Calculated properties

[r2SCAN meta-GGA] reduced-density amorphous InGaZnO₄ (ρ = 5.24 g cm⁻³), Zn atom (bonded to 4 O; 3.97 Å from the defect) at an O vacancy (charge 0; the missing O was bonded to 2 Ga and 1 Zn; nearest metals Ga at 1.5 Å, Ga at 1.6 Å, Zn at 1.9 Å, Zn at 3.1 Å and Ga at 3.7 Å) (remark: such values missed their lab check; a learned potential made the glass): quadrupole coupling C_Q of ⁶⁷Zn = 15.4 MHz, field-gradient asymmetry η = 0.84